First-principles data

compound; symmetry; case; functional; result
BaHBrCl; Pm; +0.5% biaxial strain in the (001) plane; r2SCAN meta-GGA; "E(ε) − E(0) 0.193 meV per atom; avg. in-plane stress (+ = tension) 0.227 GPa"
trigonal Al3InN4; #156; +3% uniaxial strain along [0001]; r2SCAN meta-GGA; "E(ε) − E(0) 10.69 meV per atom; uniaxial stress (tension positive) 10.09 GPa"
rhombohedral CsClF6; #166; -2% uniaxial strain along [11-20]; DFT-LDA; "E(ε) − E(0) 0.251 meV per atom; uniaxial stress (tension positive) -0.208 GPa"
MgPb3Sn2Se6; P3m1; +5.4% shear strain between [11-20] and [1-100]; PET-OMAD-S (machine-learned potential); "E(ε) − E(0) 5.805 meV per atom; shear stress σ_s 1.284 GPa"
trigonal Hg5MgSe4Te2; #156; +1% biaxial strain in the (0001) plane; DFT (PBEsol); "E(ε) − E(0) 1.464 meV per atom; avg. in-plane stress (+ = tension) 0.770 GPa"
ScInAl2N4; R-3m; -1.2% biaxial strain in the (0001) plane; DFT (PBEsol); "E(ε) − E(0) 5.229 meV per atom; avg. in-plane stress (+ = tension) -6.780 GPa"
tetragonal Zn2GeSiN4; #121; -2% uniaxial strain along [001]; DFT (PBEsol); "E(ε) − E(0) 2.766 meV per atom; uniaxial stress (tension positive) -3.780 GPa"
rhombohedral PbB2SnO6; #148; +1% uniaxial strain along [0001]; LAK; "E(ε) − E(0) 0.167 meV per atom; uniaxial stress (tension positive) 0.767 GPa"